With vdW-DF2, we obtain for VPdAl2 (space group P4/mmm) a minimum optical phonon frequency ω$_{min}$ at the Γ point (imaginary modes negative) of 124.2 1/cm.